LDA predicts that an Ir atom occupying an Al lattice site (IrAl) in fluorite-type gold dialuminide (substituted fraction x = 1/16) has a density of states within about 0.4 eV of the Fermi energy of 0.350 states/eV per atom.

PBEsol predicts that neutral antisite Ge on the Mn sublattice (GeMn) in Ga$_2$Mn$_2$Ge (space group P$\bar{3}$m1, No. 164) (30-atom supercell) has a density of states within about 0.4 eV of the Fermi energy of 0.562 states/eV per atom, a spin polarisation near the Fermi level of -5.84 %, a net spin magnetisation per cell of 19.76 μB and a largest local magnetic moment (spin contribution) of 2.017 μB.

PBEsol predicts that a neutral vacant Fe site (VFe) (14-fold site) in Al$_2$Fe$_6$B (space group P$\bar{6}$2m, No. 189) (27-atom supercell) has a density of states within about 0.4 eV of the Fermi energy of 0.750 states/eV per atom, a spin polarisation near the Fermi level of -30.38 %, a net spin magnetisation per cell of 34.15 μB and a largest local magnetic moment (spin contribution) of 2.248 μB.

HSE06+D3(BJ) predicts that a neutral Hf interstitial in HfTa2Pt2S10 (space group P-1) (30-atom cell) has a density of states within about 0.4 eV of the Fermi energy of 0.167 states/eV per atom.

LDA gives ordered ScSe$_{0.25}$S$_{0.75}$ (space group P6$_3$/mmc, No. 194) a density of states within about 0.4 eV of the Fermi energy of 0.476 states/eV per atom.

r²SCAN predicts that a neutral Sc-on-Pd antisite (site 3 of 3) in Ba2ScPd4Sn3 (space group P-4m2) (30-atom cell) has a density of states within about 0.4 eV of the Fermi energy of 0.608 states/eV per atom.

vdW-DF-cx predicts that a neutral interstitial O atom (O$_{i}$) in HgNaCsF$_6$ (space group P312, No. 149) (27-atom supercell) has a density of states within about 0.4 eV of the Fermi energy of 0.414 states/eV per atom.

HISS gives an Au atom occupying a Pd lattice site (AuPd) in Al$_3$PdZr$_2$ (space group P6$_3$/mmc, No. 194) (substituted fraction x = 1/6) a density of states within about 0.4 eV of the Fermi energy of 0.606 states/eV per atom.

OFR2 gives a Sc atom occupying an Y lattice site (ScY) in Pd$_9$Y$_2$La (space group P4/mmm, No. 123) (substituted fraction x = 1/4) a density of states within about 0.4 eV of the Fermi energy of 0.541 states/eV per atom.

optB88-vdW predicts that Ba2AgZn3Sb4 (space group C222) has a density of states within about 0.4 eV of the Fermi energy of 0.249 states/eV per atom.

r2SCAN+SOC predicts that a neutral vacant Pd site (VPd) (next to 2 Al, 6 Au and 5 Pd) in AlAu$_5$Pd$_6$ (space group Immm, No. 71) (24-atom supercell) has a density of states within about 0.4 eV of the Fermi energy of 0.377 states/eV per atom.

GAM gives an Ir atom occupying a vanadium lattice site (Ir$_{V}$) in TiAl3-type Pt$_3$V (doped with 20% iridium) a density of states within about 0.4 eV of the Fermi energy of 1.003 states/eV per atom, a spin polarisation near the Fermi level of 30.21 %, a net spin magnetisation per cell of 2.879 μB and a largest local magnetic moment (spin contribution) of 1.071 μB.

HSE06 predicts that Hf substituting for Ta (8-fold site) in Ta2NbW4 (space group Cm) (1 in 8) has a density of states within about 0.4 eV of the Fermi energy of 0.589 states/eV per atom.

r²SCAN predicts that a neutral vacant Hf site (VHf) (next to 6 N) in NbHfCN (space group P3m1, No. 156) (32-atom supercell) has a density of states within about 0.4 eV of the Fermi energy of 0.308 states/eV per atom.

MS2 predicts that O substituting for F (2-fold site) in AgBF5 (space group P4/n) (10% O) has a density of states within about 0.4 eV of the Fermi energy of 0.253 states/eV per atom.

AM05 predicts that Nb$_4$HfC$_3$ (space group P6$_3$/mmc, No. 194) has a density of states within about 0.4 eV of the Fermi energy of 0.585 states/eV per atom.